At the optB88-vdW level, Bi₃Al₂Ga (Imm2) shows a GH of 21.00 GPa, a VRH Young's modulus of 52.96 GPa, a VRH Poisson's ratio of 0.261, a longitudinal acoustic velocity (polycrystalline average) of 3.241 km/s, a polycrystalline transverse sound velocity of 1.843 km/s and a Debye temperature from elastic wave velocities of 189.0 K.